C14H24Ge2 (C2/m) by G0W0+BSE => binding energy of the lowest Q = 0 exciton 2.421 eV, RI at 589 nm (incl. excitons) 1.635
CaAsS3 (No. 148), with the lattice vectors of CaPS3 by HSE06+BSE => binding energy of the lowest Q = 0 exciton 0.554 eV